{"formula": "polar Pca2_1 ZrO₂(001) slab between the Ti faces of two TiN(111) electrodes shorted together", "case": "8 cation planes thick, rock-salt TiN strained to fit the film, abrupt single-domain model, polarization counted from cubic fluorite, with 1 O added for each outermost cation at its top interface, polarized away from the top interface", "xc": "TASK on r2SCAN+rVV10 geometries", "remark": "the same calculation in HSE06 missed its lab check", "conduction-band offset from the electrode Fermi level (P away from the interface) [eV]": 1.58, "electron Schottky barrier height with polarization pointing toward the interface [eV]": 0.64, "EF − EV at the interface that the polarisation points away from [eV]": 3.56, "depth of the valence-band maximum below the electrode Fermi level (P toward the interface) [eV]": 4.50}
{"formula": "w-Al₀.₆₇Sc₀.₃₃N(0001) capacitor (Mo(110) electrodes, shorted, V = 0)", "case": "8 cation planes thick, ordered alloy with zigzag chains of the rarer cation, bcc Mo strained to fit the film, abrupt single-domain model, with 1/3 N removed and 1/3 O added for each outermost cation at its top interface, polarized away from the top interface", "xc": "HSE06 band edges on the r2SCAN+rVV10 line-up", "remark": "this method missed its lab check", "conduction-band offset from the electrode Fermi level (P away from the interface) [eV]": 1.40, "electron Schottky barrier height with polarization pointing toward the interface [eV]": 1.77, "EF − EV at the interface that the polarisation points away from [eV]": 2.88, "depth of the valence-band maximum below the electrode Fermi level (P toward the interface) [eV]": 2.51}
{"formula": "shorted thin-film capacitor of wurtzite-structured ZnO(0001) with Ti-terminated TiN(111) as top and bottom electrodes", "case": "monodomain film 8 cation layers thick, rock-salt-type TiN strained into registry with it", "xc": "HSE06 band edges on the r2SCAN+rVV10 line-up", "remark": "this method missed its lab check; an interface reacted; sensitive to the k-mesh; carriers spilled into the film in r2SCAN+rVV10, so barriers and fields reflect a pinned band edge, not the interface", "conduction-band offset from the electrode Fermi level (P away from the interface) [eV]": -0.78, "electron Schottky barrier height with polarization pointing toward the interface [eV]": -0.27, "EF − EV at the interface that the polarisation points away from [eV]": 3.32, "depth of the valence-band maximum below the electrode Fermi level (P toward the interface) [eV]": 2.82}
{"formula": "t-PbZr₀.₅Ti₀.₅O₃(001) (space group P4mm) between Co-terminated CoAl(001) electrodes in short circuit", "case": "16 cation planes thick, ending in (Zr,Ti)O2 below and PbO above, ordered alloy, CsCl-type CoAl strained to fit the film, abrupt single-domain model, polarized toward the top interface", "xc": "PBEsol with a finer k-mesh on r2SCAN+rVV10 geometries", "remark": "the same calculation in HSE06 missed its lab check; sensitive to spin", "conduction-band offset from the electrode Fermi level (P away from the interface) [eV]": 1.15, "electron Schottky barrier height with polarization pointing toward the interface [eV]": 0.32, "EF − EV at the interface that the polarisation points away from [eV]": 1.26, "depth of the valence-band maximum below the electrode Fermi level (P toward the interface) [eV]": 2.09}